Computed values

Compound, Case, Theory, Remark, Vertical CTL from q = +2 to q = +1 with respect to the Al0.25Ga0.75N VBM [eV], Reorganisation energy released in charge state +1 after vertical charge transition from +2 [eV], Configuration coordinate displacement ΔQ for the +2/+1 transition [amu^½ Å]
interstitial O at the interfaces of SiO2 on both polar surfaces of Al0.25Ga0.75N, "0.5 Å into the amorphous SiO2 from interface 2, the N face, (000-1), of Al0.25Ga0.75N against SiO2, bonded to 1 Ga + 1 Si at charge +2, bonded to 1 Ga + 1 Si at charge -2", DFT-HSE06, one site in one model; includes a wider rearrangement of the stack; the defect moves or rebonds away from this site; not converged with the cell's size; this method missed its lab check; includes rebonding, 1.94, 1.57, 9.5